Calculated properties

AgBe3AlO5 (R3m), temperature: 300 / Boltzmann equation in the hybrid HSE06 / mean width of the phonons, as a share of their frequency, in HSE06 at 300 K: 0.5 % / share of the lattice thermal conductivity that is tunnelling between modes at 300 K by the Boltzmann equation in HSE06: 0.00 %
SrRu2O6 (P-31m, trigonal) / Boltzmann equation in the hybrid HSE06 / mean width of the phonons, as a share of their frequency, in HSE06 at 300 K: 1.2 %
VO2 (I4/m, tetragonal), temperature: 300 / Boltzmann equation in the hybrid HSE06 / mean width of the phonons, as a share of their frequency, in HSE06 at 300 K: 2.4 % / share of the lattice thermal conductivity that is tunnelling between modes at 300 K by the Boltzmann equation in HSE06: 3.72 %